{"formula": "WRh₅", "sg": "P6̄2m, hexagonal", "xc": "DFT (r2SCAN)", "volume [Å³/atom]": 14.0}
{"formula": "Pt₄S₃Se₃Te₂", "sg": "P1, triclinic", "case": "Sb substituting for Te (site 1 of 2), site fraction 1/4", "xc": "HSE06+D3(BJ)", "density of states within about 0.4 eV of the Fermi level [states/eV per atom]": 0.191}
{"formula": "LiNbO3-type ZnTiO₃", "xc": "hybrid DFT (HSE06)", "calculated widest gap near the Fermi level [eV]": 4.486, "calculated gap between filled and empty levels [eV]": 4.486, "measured": "ZnTiO3 (R-3): band gap 3.1 eV"}
{"formula": "TiNi₆Zn", "sg": "P4/mmm, tetragonal", "case": "neutral Ti vacancy defect, simulation box of 32 atoms", "xc": "DFT (PBEsol)", "density of states within about 0.4 eV of the Fermi level [states/eV per atom]": 1.067, "spin polarisation near the Fermi level [%]": -32.21, "net spin moment of the cell [μB]": 6.986, "largest spin moment on one atom [μB]": 0.402}
{"formula": "BaNi3", "sg": "R-3m", "case": "(11-20) surface, 4.1 Å film", "xc": "HISS", "net moment [μB/atom]": 0.71}
{"formula": "Co₄ZrNbGe₄", "sg": "Cmmm, orthorhombic", "xc": "DFT-LDA", "remark": "doubtful: it includes the strain energy of another functional's geometry", "energy of mixing from Co2ZrGe2 and Co2NbGe2 in the I4/mmm structure [meV/atom]": 0.447}
{"formula": "Ti₁₂NiAl₃", "sg": "P4/mmm, tetragonal", "case": "neutral Ti vacancy defect (site 4 of 5), 32-atom cell, μi = μi(pure element)", "xc": "PET-OMAD-S (machine-learned potential)", "defect formation energy [eV]": 1.33}
{"formula": "Ba₃GeO₅", "sg": "P4̄3m, cubic", "case": "Ca substituting for Ba, site fraction 1/12", "xc": "DFT (PBEsol)", "substitution energy [eV]": -0.14}
{"formula": "BaV₂P₄O₁₄", "sg": "P1̄, triclinic", "case": "S substituting for O (site 5 of 7), site fraction 1/28", "xc": "hybrid DFT (HSE06)", "calculated gap between filled and empty levels [eV]": 2.850, "net spin moment of the cell [μB]": 8, "largest spin moment on one atom [μB]": 1.649}
{"formula": "InGaTe", "sg": "P3m1, trigonal", "case": "(112̄0) slab, 4.2 Å thick film", "xc": "DFT-LDA", "ionization energy [eV]": 4.41}
{"formula": "rock salt NpS", "case": "(001) slab, 5.4 Å thick film", "xc": "DFT (PBEsol)", "density of states within about 0.2 eV of the Fermi level [states/eV per atom]": 3.968, "spin polarisation near the Fermi level [%]": 85.59, "largest spin moment on one atom [μB]": 3.499}
{"formula": "Nb3CoSb", "sg": "P21/m", "xc": "hybrid DFT (HSE06)", "volume [Å³/atom]": 17.5}
{"formula": "Zr₅Ru₄Ni", "sg": "P4/mmm, tetragonal", "case": "(110) slab, 4.5 Å thick film", "xc": "hybrid DFT (HSE06)", "remark": "doubtful: it includes the strain energy of another functional's geometry", "surface energy [J/m2]": 1.99}
{"formula": "AgAu₃Sn", "sg": "C2/c, monoclinic", "xc": "HISS", "calculated band gap [eV]": 0.00}
{"formula": "PbFe2HfO6", "sg": "Amm2", "case": "H substituting for O (next to 1 Fe and 1 Hf), 16.7% H", "xc": "PBEsol+SOC", "remark": "not the ground state", "net spin moment of the cell [μB]": 8.992, "largest spin moment on one atom [μB]": 3.817, "largest orbital moment on one atom, in size [μB]": 0.029}
{"formula": "Ga₅Al₃N₆As₂", "sg": "P3m1, trigonal", "case": "neutral As-on-Ga antisite defect (site 5 of 5), 48-atom cell, μi = μi(pure element)", "xc": "hybrid DFT (HSE06)", "remark": "doubtful: it includes the strain energy of another functional's geometry", "defect formation energy [eV]": 3.24}
{"formula": "Cd₂₅Fe₂S₂₇", "sg": "Imm2, orthorhombic", "case": "dopants close together", "xc": "DFT (r2SCAN)", "remark": "doubtful: the reference from which the result counts may be unsound", "interaction energy of the pair (negative for attraction) [eV]": -0.250}
{"formula": "V₄CuAgGa₂", "sg": "Pm, monoclinic", "xc": "MACE-MPA-0 (machine-learned potential)", "transverse speed of sound in a polycrystal [km/s]": 2.244, "elastic Debye temperature [K]": 311.2}
{"formula": "Mg₃Nb₆O₁₁", "sg": "P3̄m1, trigonal", "case": "Be substituting for Mg (4-fold site), site fraction 1/9", "xc": "BEEF-vdW", "remark": "doubtful: it includes the strain energy of another functional's geometry", "substitution energy [eV]": 1.41}
{"formula": "TiRhCo₄", "sg": "F4̄3m, cubic", "case": "neutral Rh vacancy defect, 24-atom cell, μi = μi(pure element)", "xc": "MACE-MPA-0 (machine-learned potential)", "defect formation energy [eV]": 2.67}
{"formula": "Sr₂Y₂Au₂SeS₅", "sg": "Pm, monoclinic", "xc": "M08-SO", "calculated band gap [eV]": 3.47}
{"formula": "Co₃Ga₂Al", "sg": "P4/mmm, tetragonal", "case": "(110) slab, 4.0 Å thick film", "xc": "r2SCAN+rVV10", "density of states within about 0.2 eV of the Fermi level [states/eV per atom]": 0.450, "spin polarisation near the Fermi level [%]": -29.95, "largest spin moment on one atom [μB]": 1.515}
{"formula": "MgZnTe₂", "sg": "Pna2₁, orthorhombic", "xc": "HISS", "calculated smallest direct gap [eV]": 3.132}
{"formula": "ScAl₅N₆", "sg": "P3m1, trigonal", "case": "Si substituting for Al (site 1 of 5), site fraction 1/20", "xc": "DFT (PBEsol)", "net spin moment of the cell [μB]": 1, "largest spin moment on one atom [μB]": 0.090}